* Sr2CoVO6 in No. 8: PBE+U volume 12.0 Å3/atom
* Sc2AlN3 in No. 146: PBEsol volume 12.2 Å3/atom
* PbTiO3 in P4mm, +1.2% biaxial strain in the (001) plane: GW (G0W0@PBE) computed minimum direct band gap 3.207 eV
* ordered Sn0.25Ge0.25Si0.5O2 in No. 10: MACE-MPA-0+D3(BJ) (machine-learned potential) B_0 244 GPa
* Cs2Tl2Br3Cl3 in Fmm2, +0.8% uniaxial strain along [010]: r²SCAN0 computed minimum direct band gap 2.883 eV
* CdS (cadmium sulfide) in No. 216, keeping the CdSe lattice: HSE06 computed electronic band gap 1.38 eV [measured: unstrained CdS (P63mc): band gap 2.42 eV (bulk)]
* TiVO4 in No. 7, +3% (010) biaxial strain: PW91 (remark: doubtful: the average over energy may be far from the value at the Fermi level itself, and can even change the other way) spin polarization near E_F 94.89 %
* CsAsF6 in R-3: LDA volume 15.1 Å3/atom
* brookite titanium dioxide in No. 61, -1.6% (010) biaxial strain: MACE-MPA-0+D3(BJ) (machine-learned potential) energy relative to the unstrained structure 4.562 meV atom⁻¹, mean in-plane stress σ_∥ (positive = tensile) -4.213 GPa
* BaTe3 (barium tritelluride) in No. 113: PBE computed minimum direct band gap 0.762 eV
* ordered SnS0.5Se0.5, two-dimensional crystal, uniaxially strained in-plane by +3.2%, normal to a shortest lattice vector: LAK computed minimum direct band gap 1.693 eV
* RbAgCuBr4 in No. 129: r2SCAN crystal density 3.902 g/cc, average nearest-neighbour interatomic distance 2.689 Å, lattice parameter a 7.246 Å, lattice parameter c 9.344 Å